compound, space group, system, theory, result
3R delafossite CuYO2, -, +2% uniaxial deformation along [11-20], DFT-PBEsol, "energy relative to the unstrained cell 2.718 meV/atom; uniaxial stress, positive in tension 2.881 GPa"
tetragonal silver tetraiodocadmate, "I-42m, no. 121", "biaxially strained by +2.4% in the (100) plane, cell otherwise fixed", DFT-r2SCAN, "energy relative to the unstrained cell 3.735 meV/atom; mean in-plane stress, positive in tension 0.606 GPa"